Computed values

formula, space group, case, functional, remark, result
Ag3Pt(11-20) surface, No. 166, 7.0 Å film, HISS, doubtful: it includes the strain energy of another functional's geometry, E_surf 1.16 J m-2
AlRu4Ta2Ti(110) surface, No. 123, 4.4 Å film, r2SCAN meta-GGA, -, average nearest-neighbor distance 2.532 Å; distance between the top and bottom atomic planes of the slab 2.284 Å; shortest interatomic distance d_min 2.520 Å
CsAuSe2S, C2/c, "(001) surface, 7.0 Å film", HSE06 hybrid DFT, -, ionization potential 5.37 eV
VZrNb2B3, No. 8, -, r2SCAN meta-GGA, -, average DOS within approximately ±0.4 eV of the Fermi level 0.473 states/eV per atom; G_VRH 101.8 GPa; E_VRH 254.9 GPa; enthalpy of mixing ΔH_mix from the C2/m end members Nb2V2B3 and Nb2Zr2B3 53.19 meV/atom; Poisson's ratio (Hill) 0.252; polycrystalline P-wave velocity 7.004 km/s
CrTl2AgCl6, No. 12, -, r2SCAN meta-GGA, -, a-axis lattice constant 12.19 Å; lattice parameter b 7.028 Å; cell length c 7.214 Å
CsRbAs3, Fmmm, -, HSE12, -, average electron effective mass 1.19 m₀
Bi2Hg(0001) surface, No. 164, 10.7 Å film, HSE06 hybrid DFT, doubtful: it includes the strain energy of another functional's geometry, E_surf 0.86 J m-2
TaFeCo2As2, Pmc21, -, SevenNet-l3i5 (machine-learned potential), -, volume per atom 13.3 Å³ per atom